formula; symmetry; functional; bulk modulus B [GPa]
CsScSeTe; R3m, rhombohedral; PBEsol; 37